Simulation summary

Calculations on WTa3Hf4Si4 in I-42m with PET-OMat-S (machine-learned potential) yield a ΔEf of -0.61 eV/atom.
With vdW-DF2, we obtain for InSb3SeTe5 in R3m a ΔEf of -0.17 eV/atom.
With r2SCAN, we obtain for ReW2Ta2 in I4mm a ΔEf of -0.22 eV/atom.
With r²SCAN+D3(BJ), we obtain for Y2CdO4 in Cmcm a ΔEf of -3.04 eV/atom.
With r²SCAN+D3(BJ)-ATM, we obtain for Zn2Mg3S5 in R3m (remark: doubtful: it includes the strain energy of another functional's geometry) a ΔEf of -1.42 eV/atom.
With optB88-vdW, we obtain for AlInBP3 in Pmn21 (remark: doubtful: it includes the strain energy of another functional's geometry) a ΔEf of -0.26 eV/atom.
Calculations on BaCuAgSnS3Se in P1 with PBEsol+D3(BJ) (remark: doubtful: it includes the strain energy of another functional's geometry) yield a ΔEf of -0.81 eV/atom.
Calculations on PtRbO6I in P312 with MACE-MPA-0 (machine-learned potential) yield a ΔEf of -0.89 eV/atom.
Calculations on In5NSb4 in I-4 with PBEsol+D3(BJ) yield a ΔEf of 0.03 eV/atom.
Calculations on Nb5Ta in C2/m with PET-MAD-S 1.6 (machine-learned potential) yield a ΔEf of 0.00 eV/atom.
With PBEsol, we obtain for WSn2 in I4/mcm a ΔEf of 0.14 eV/atom.
Calculations on ZnMg3Hg2S4Se2 in Pm with PBEsol yield a ΔEf of -0.86 eV/atom.